DFT results

r2SCAN+rVV10 run on AcCuLaO₄ in I4mm, #107 finished: formation energy = -2.90 eV/atom
DFT (r2SCAN) run on H₄MgY₃ in P4/mmm, #123 finished: formation energy = -0.61 eV/atom
DFT (PBE) run on H₅KTi in P4/n, #85 finished: formation energy = -0.20 eV/atom
DFT (r2SCAN) run on F₆HfK₂ in Cccm, #66 finished: formation energy = -3.69 eV/atom
r2SCAN+rVV10 run on PdPt2Cl6 in C2/m finished: formation energy = -0.58 eV/atom
DFT (PBE) run on AgAlLa₂ in Fm3̄m, #225 finished: formation energy = -0.29 eV/atom
hybrid DFT (HSE06) run on F₄MoNa in C2/c, #15 finished: formation energy = -2.63 eV/atom
DFT (r2SCAN) run on β-Be₃N₂ finished: formation energy = -1.19 eV/atom; vs expt.: formation enthalpy -571.1 kJ/mol (hexagonal, 298.15 K)
r2SCAN+rVV10 run on Hg2CdZnTe4 in I-42m finished: formation energy = -0.34 eV/atom
r2SCAN+U+rVV10 run on As₈FeO₂₄Pb₃ in C2/m, #12 finished: formation energy = -1.45 eV/atom
r2SCAN+rVV10 run on NaNi₄Sn₂ in I4/mcm, #140 finished: formation energy = -0.12 eV/atom
r2SCANh run on BaC₂O₆Zn in R3̄, #148 finished: formation energy = -2.01 eV/atom